Simulation summary

reaction Mo(N(CH3)2)4(g) → Mo(s) + 2 HN(CH3)2(g) + 2 CH3NCH2(g) / RPBE//rev-vdW-DF2 (remark: this method missed its lab check, putting depositions too far uphill) / electronic reaction energy ΔEr 0.09 eV / Gibbs reaction energy at 200 °C, all gases at 1 bar each -2.31 eV / Gibbs reaction energy at 300 °C, all gases at 1 bar each -2.78 eV / Gibbs reaction energy at 400 °C, all gases at 1 bar each -3.24 eV